{"compound": "1T-PtSe2", "space_group": "P-3m1", "system": "Cd substituting for Pt, 1 in 9", "method": "rev-vdW-DF2", "substitution energy E_sub [eV]": 0.6}
{"compound": "SrZrGeO5", "space_group": "No. 15", "system": "tantalum dopant on a zirconium site, substitution level 1/4", "method": "MACE-MPA-0 (machine-learned potential)", "substitution energy E_sub [eV]": 1.1}
{"compound": "AgCN4H4", "space_group": "No. 2", "system": "cadmium dopant on a silver site, substitution level 1/4", "method": "LDA", "remark": "doubtful: it includes the strain energy of another functional's geometry", "substitution energy E_sub [eV]": 0.5}
{"compound": "ZrIr2", "space_group": "No. 141", "system": "niobium dopant on a zirconium site, substitution level 1/8", "method": "r²SCAN+SOC", "remark": "doubtful: it includes the strain energy of another functional's geometry", "substitution energy E_sub [eV]": 0.5}